| formula | symmetry | theory | remark | maximum zone-center phonon frequency (no LO-TO splitting) [1/cm] |
|---|---|---|---|---|
| Zr2RuGe2 | P4/mbm | DFT-PBEsol | without LO-TO splitting | 287 |
| ordered Hf0.25Zr0.75S2 | R-3m | DFT (LDA) | without LO-TO splitting | 334 |
| RaCoO6At | P312 | PET-MAD-S 1.6 (machine-learned potential) | without LO-TO splitting | 594 |
| Y3Sc2AlN6 | C2/m | DFT-PBEsol | without LO-TO splitting | 607 |